Simulation summary

C₂NbSi [P3m1]; DFT (PBEsol); density of states N(E) averaged over approximately EF ± 0.4 eV 0.221 states/eV per atom
CGeSi₂ [P3m1], neutral Ge vacancy (VGe) (site 3 of 3), calculated in a cell of 36 atoms; GFN1-xTB (tight binding); density of states N(E) averaged over approximately EF ± 0.4 eV 0.169 states/eV per atom
Ga₄N₃P [Cm]; DFT (PBEsol) (remark: doubtful: it relaxed to a cell whose proportions differ from the given one's by over 8%); density of states N(E) averaged over approximately EF ± 0.4 eV 0.100 states/eV per atom; excess enthalpy over a mechanical mixture of R3̄m GaP and R3̄m GaN 73.79 meV per atom
Ti4Nb3Al9 [P4/mmm], neutral Nb vacancy (site 2 of 2), 32-atom cell; r2SCAN meta-GGA; density of states N(E) averaged over approximately EF ± 0.4 eV 0.606 states/eV per atom
Al [I4/mmm], substitutional Zn atom (ZnAl), 1 out of 36; DFT (PBE); density of states N(E) averaged over approximately EF ± 0.4 eV 0.396 states/eV per atom
HfNi2Si2 [I4/mmm], Ga substituting for Si, 1 in 10; DFT (PBE); density of states N(E) averaged over approximately EF ± 0.4 eV 0.556 states/eV per atom
ordered Sn₀.₃₇₅Ge₀.₆₂₅ [Pm]; DFT (PBEsol); density of states N(E) averaged over approximately EF ± 0.4 eV 0.089 states/eV per atom
NbRu₉Ta₂ [Cmmm], Pt on the Ru site (PtRu) (site 2 of 4), 5.56% Pt substitution; DFT (PBEsol); density of states N(E) averaged over approximately EF ± 0.4 eV 1.024 states/eV per atom
PtTe2 [C2/m]; r2SCAN+rVV10; density of states N(E) averaged over approximately EF ± 0.4 eV 0.352 states/eV per atom
AsAuCu₂S₄ [P4̄2m], Si on the As site (SiAs), 1 out of 4; RPBE (remark: doubtful); density of states N(E) averaged over approximately EF ± 0.4 eV 0.430 states/eV per atom
K₂O₆WZr [P4/mmm], Sb on the Zr site (SbZr), 1 out of 4; r2SCAN+rVV10; density of states N(E) averaged over approximately EF ± 0.4 eV 0.030 states/eV per atom
Ta2Pt2SSe7 [Pm]; DFT (PBEsol); density of states N(E) averaged over approximately EF ± 0.4 eV 0.362 states/eV per atom
NiPt₃Si₄ [Pm], neutral Pt vacancy (VPt) (site 3 of 3), calculated in a cell of 32 atoms; DFT (PBE); density of states N(E) averaged over approximately EF ± 0.4 eV 0.274 states/eV per atom
C15 Laves phase TaV₂, neutral Ta vacancy (Vac_Ta), calculated in a cell of 24 atoms; DFT (PBE) (remark: doubtful); density of states N(E) averaged over approximately EF ± 0.4 eV 1.241 states/eV per atom
SiC [Cm]; SCAN (remark: doubtful); density of states N(E) averaged over approximately EF ± 0.4 eV 0.117 states/eV per atom
ordered PbGeSe₁.₅Te₁.₅ [Cm]; DFT (PBEsol); density of states N(E) averaged over approximately EF ± 0.4 eV 0.507 states/eV per atom
Ge₃La₂Pd₄Zn₃ [P6/mmm]; DFT (PBEsol); density of states N(E) averaged over approximately EF ± 0.4 eV 0.429 states/eV per atom
B20 NiSi [P2₁3]; DFT-LDA; density of states N(E) averaged over approximately EF ± 0.4 eV 0.375 states/eV per atom
CGe₃Si₄ [Amm2]; BLYP; density of states N(E) averaged over approximately EF ± 0.4 eV 0.127 states/eV per atom
Al₅Ni [Cmmm], neutral Al vacancy (VAl) (site 1 of 3), calculated in a cell of 36 atoms; DFT (PBE); density of states N(E) averaged over approximately EF ± 0.4 eV 0.430 states/eV per atom
CGe₃ [P3m1], neutral H at an interstitial site (Hᵢ), calculated in a cell of 36 atoms; DFT (PBEsol); density of states N(E) averaged over approximately EF ± 0.4 eV 0.208 states/eV per atom
Fe12Pt3Pd [I4/mmm]; DFT (PBEsol); density of states N(E) averaged over approximately EF ± 0.4 eV 1.173 states/eV per atom; spin polarization near the Fermi level -32.77 %; maximum atom-resolved spin moment 2.657 Bohr magnetons
CoNiSi₄ [R3̄m], neutral Si-on-Ni antisite defect (SiNi), calculated in a cell of 24 atoms; DFT (PBE); density of states N(E) averaged over approximately EF ± 0.4 eV 0.276 states/eV per atom
AsGa₆N₅ [P3m1], Sn on the Ga site (SnGa) (site 2 of 6), 16.7% Sn substitution; DFT (PBEsol); density of states N(E) averaged over approximately EF ± 0.4 eV 0.199 states/eV per atom
ordered MoGe₀.₅Si₁.₅ [Amm2]; DFT-LDA; density of states N(E) averaged over approximately EF ± 0.4 eV 0.156 states/eV per atom
NbC [I4/mmm], neutral Nb vacancy, under -0.8% of biaxial strain in the (001) plane, 32-atom cell; DFT (PBEsol); density of states N(E) averaged over approximately EF ± 0.4 eV 0.338 states/eV per atom
Ru2CoNiAl4 [Cmmm], Ir substituting for Ru, 25% Ir; revTPSS; density of states N(E) averaged over approximately EF ± 0.4 eV 0.414 states/eV per atom
VW [Pm3̄m]; DFT (PBE); density of states N(E) averaged over approximately EF ± 0.4 eV 0.816 states/eV per atom; mixing enthalpy (reference states: V and W, both in space group Im3̄m) -64.65 meV per atom
hcp Ag [P6₃/mmc], substitutional Ge atom (GeAg), 1 out of 36; DFT-LDA; density of states N(E) averaged over approximately EF ± 0.4 eV 0.277 states/eV per atom
B₃GaSb₄ [Pmm2]; PBE+D3(BJ); density of states N(E) averaged over approximately EF ± 0.4 eV 0.044 states/eV per atom
Ba₂NbO₆Sn [P4/mmm], neutral O vacancy (VO) (next to 1 Nb and 1 Sn), calculated in a cell of 30 atoms; DFT (PBEsol) (remark: doubtful); density of states N(E) averaged over approximately EF ± 0.4 eV 0.232 states/eV per atom
PdNi5Al6 [C2/m]; DFT (PBEsol); density of states N(E) averaged over approximately EF ± 0.4 eV 0.409 states/eV per atom